N12 predicts that SnPb₃S₄ [C2/c, No. 15] (ε_[001] = -1.5%, uniaxial) has a volume of 25.6 Å³/atom.
DFT (PBEsol) gives CoRu₃MoTi₃ [P4mm, No. 99] (+1% (100) biaxial strain) a lattice constant c of 12.36 Å, a density of 8.909 g/cm³, a mean distance to the nearest neighbour of 2.608 Å, a shortest distance from Ru to its first shell of neighbours of 2.621 Å, a longest distance from Ru to its first shell of neighbours of 3.259 Å and a strain normal to the (100) plane of -0.826 %.
DFT (PBEsol) gives Ir₄MoHf₅ [P4/mmm, No. 123] a density of states within about 0.2 eV of the Fermi level of 0.611 states/eV per atom.
rVV10 gives C₄H₆As₁₀ [P2₁/c, No. 14] a volume of 18.0 Å³/atom.